Calculated properties

monoclinic Li2AgTaSeS3 (Cc) was studied in LDA (remark: doubtful: it includes the strain energy of another functional's geometry), where its E − E(Cm order, 100% unlike pairs) equals 145.6 meV atom⁻¹.
Within PET-OMat-S (machine-learned potential), monoclinic Rb4ZnCdGeSn (Cm) (Cm order with 50% unlike pairs) is found to have an E − E(Cm order, 100% unlike pairs) of 2.866 meV atom⁻¹.
monoclinic CsIBr (C2/m) (C2/m order with 100% unlike pairs) was studied in MS-B86bl (remark: doubtful: it includes the strain energy of another functional's geometry), where its E − E(Cm order, 100% unlike pairs) equals -8.855 meV atom⁻¹.